Computed values

| compound | space group | method | remark | formation energy [eV per atom] |
|---|---|---|---|---|
| Ba$_{2}$BiI | P4/mmm | TM | - | -1.4 |
| BaPb$_{5}$ | P6/mmm | MACE-MPA-0 (machine-learned potential) | - | -0.2 |
| CO2 | R-3c | MACE-MPA-0+D3(BJ) (machine-learned potential) | - | -1.5 |
| Ru4Ni | Immm | PBEsol | - | 0.1 |
| MnTiF$_{6}$ | R$\bar{3}$ | HSE06 | - | -3.4 |
| Co$_{6}$BSnPb | P4/nmm | AM05 | doubtful: it includes the strain energy of another functional's geometry | 0.0 |
| UCoP$_{2}$ | P4/nmm | HSE06 | doubtful: it includes the strain energy of another functional's geometry | -0.9 |
| Li$_{4}$ZnP$_{2}$ | R$\bar{3}$m | MACE-MPA-0 (machine-learned potential) | - | -0.6 |